Formula, Symmetry, Functional, E_form [eV per atom]
HfAsI, P3m1, r2SCAN+D4, -0.84
Ti5ZnBi3, P6_3/mcm, r2SCAN+rVV10, -0.28
Ca3Sb2Te2S4, R-3m, r2SCAN+rVV10, -1.41
Tl3AsO4, Imm2, r2SCAN+rVV10, -1.17